Calculated properties

| compound | symmetry | system | theory | calculated energy band gap [eV] |
|---|---|---|---|---|
| LuAlO3 | R3m | on the lattice of BiAlO3 | LDA+U+SOC | 3.3 |